With rev-vdW-DF2, we obtain for ordered WSnS2.5Se1.5 (P3m1) a density of states N(E) averaged over approximately EF ± 0.4 eV of 0.317 states/eV per atom.

With r2SCAN, we obtain for BGa5P4Sb2 (P3m1) a density of states N(E) averaged over approximately EF ± 0.4 eV of 0.114 states/eV per atom.

With r2SCAN+rVV10, we obtain for BiSb3Se3 (R-3m) (on the lattice of BiSb3Te3) a density of states N(E) averaged over approximately EF ± 0.4 eV of 0.123 states/eV per atom.

With PBEsol, we obtain for CaLaY2Te4 (P2/m) a density of states N(E) averaged over approximately EF ± 0.4 eV of 0.523 states/eV per atom.

With TM, we obtain for the magnesium platinum silicide MgPtSi (Pnma) a density of states N(E) averaged over approximately EF ± 0.4 eV of 0.300 states/eV per atom.

Calculations on Mo4Ru2NiAl9 intermetallic (P4mm) with BEEF-vdW yield a density of states N(E) averaged over approximately EF ± 0.4 eV of 0.546 states/eV per atom.

Calculations on the scandium tungsten oxide ScWO4 (I4_1/a) (lattice fixed to that of LuWO4) with r2SCAN (remark: doubtful: the average over energy may be far from the value at the Fermi level itself, and can even change the other way) yield a density of states N(E) averaged over approximately EF ± 0.4 eV of 0.459 states/eV per atom.

Calculations on TiNbCo2Cu (Ama2) with PBEsol yield a density of states N(E) averaged over approximately EF ± 0.4 eV of 0.864 states/eV per atom, a Hill-averaged shear modulus GH of 65.03 GPa, an aggregate Young's modulus Y (VRH) of 175.3 GPa, a highest Γ-point phonon frequency of the simulation cell of 308.1 1/cm, a configurational energy (Pmc21 ordering taken as zero) of -2.662 meV per atom and a Poisson's ratio from the Hill-averaged bulk and shear moduli of 0.348.

With TM, we obtain for the tantalum iridium ruthenium germanide Ta2Ir5RuGe4 (I4/mmm) (lattice fixed to that of Ta2Ir5RuSi4) (remark: doubtful) a density of states N(E) averaged over approximately EF ± 0.4 eV of 0.402 states/eV per atom.

Calculations on the gold indium tin antimonide Au4In3Sn3Sb2 (R3m) ((0001)-plane biaxial strain: -0.5%) with r2SCAN+SOC yield a density of states N(E) averaged over approximately EF ± 0.4 eV of 0.405 states/eV per atom.

With PBEsol, we obtain for Pt3Au8 intermetallic (C2/m) a density of states N(E) averaged over approximately EF ± 0.4 eV of 0.377 states/eV per atom.

With vdW-DF3-opt2, we obtain for ordered ScHf2.5Zr0.5N4 (I4/mmm) a density of states N(E) averaged over approximately EF ± 0.4 eV of 0.288 states/eV per atom.

With r2SCAN, we obtain for CoPd3Pt3 intermetallic (R3m) (spin polarisation off) a density of states N(E) averaged over approximately EF ± 0.4 eV of 1.603 states/eV per atom.

Calculations on W2MoSiC4 (P3m1) (-1% biaxial strain in the (0001) plane) with HSE06 yield a density of states N(E) averaged over approximately EF ± 0.4 eV of 0.379 states/eV per atom.

With PBEsol, we obtain for AgAuBr2CuI2 (Aem2) a density of states N(E) averaged over approximately EF ± 0.4 eV of 0.724 states/eV per atom and a configurational energy (C2 ordering taken as zero) of 0.694 meV per atom.

With r2SCAN, we obtain for CaLaLiIn intermetallic (P-43m) a density of states N(E) averaged over approximately EF ± 0.4 eV of 0.758 states/eV per atom and a configurational energy (F-43m ordering taken as zero) of 29.20 meV per atom.